- W3CrO12 in Cm, at 20 GPa: HSE06 calculated energy gap 2.16 eV
- SrSnO3 in Imma: RS-DDH calculated energy gap 4.03 eV [expt.: SrSnO3 (Pnma): optical gap = 3.88 eV (298 K, direct allowed transition, undoped, UV-visible absorption)]